Simulation summary

HSE06 hybrid DFT gives NbPd (P4/mmm) (remark: doubtful: it includes the strain energy of another functional's geometry) a formation energy per atom of -0.37 eV/atom. DFT-LDA gives a CsClF6(11-20) slab (R-3) (thickness t = 7.9 Å) a specific surface energy of 0.17 J m-2.